{"compound": "SrSiF6", "space_group": "R-3", "method": "r2SCAN", "net magnetization [μB per atom]": 0.00}
{"compound": "Cs2WO4", "space_group": "P-3m1", "method": "HSE06", "calculated band-gap energy [eV]": 6.18}
{"compound": "Rb2UTiO6", "space_group": "P4/nmm", "method": "r2SCAN", "net magnetization [μB per atom]": 0.00}
{"compound": "Na2Au", "space_group": "I4/mcm", "method": "PBEsol", "electron–phonon coupling constant times mean square phonon energy [meV²]": 30, "logarithmically averaged phonon energy ħω_log [meV]": 8.6}
{"compound": "LiPd2Cu", "space_group": "P4/mmm", "method": "r2SCAN", "crystallographic density Dx [g/cm^3]": 8.99, "atomisation energy per atom [eV/atom]": 3.72, "density of states at the Fermi energy [per eV per atom]": 0.278}
{"compound": "Pb3GeS4", "space_group": "R3m", "method": "r2SCAN", "me* [m_0]": 0.21}
{"compound": "Rb2ScGaF6", "space_group": "Fm-3m", "method": "HSE06", "calculated direct band gap [eV]": 5.39}
{"compound": "PdCu4Zn2", "space_group": "I4/mmm", "method": "r2SCAN", "crystallographic density Dx [g/cm^3]": 9.36, "atomisation energy per atom [eV/atom]": 3.41, "density of states at the Fermi energy [per eV per atom]": 0.262}
{"compound": "LiLa3Bi5", "space_group": "P63/mcm", "method": "PBEsol, at 300 K with vibrations", "vibrationally corrected PBEsol equilibrium volume at 300 K [Å³/atom]": 29.57}
{"compound": "KNaGa2H8", "space_group": "R-3m", "method": "r²SCAN+rVV10", "crystallographic density Dx [g/cm^3]": 2.27, "ΔE vs. competing phases [meV atom⁻¹]": -6, "atomisation energy per atom [eV/atom]": 2.45}
{"compound": "Cu3Au-type Pt3Cd", "method": "PBEsol", "ratio of the resistivity along the least conductive direction to that along the most conductive": 1.00, "phonon-limited electrical resistivity at 300 K in the lowest-resistivity direction [μΩ-cm]": 11.13, "resistivity of a square wire of width 8 nm at 300 K [μΩ-cm]": 19.3, "electron momentum relaxation time at 300 K (Drude model) [fs]": 10.9, "ħω_p (PBEsol) [eV]": 6.34, "phonon contribution to the electrical resistivity at 77 K (Ziman formula) [μΩ-cm]": 2.22}
{"compound": "CaTaO2N", "space_group": "Pmc2_1", "method": "r2SCAN", "ΔHf [eV/atom]": -2.68}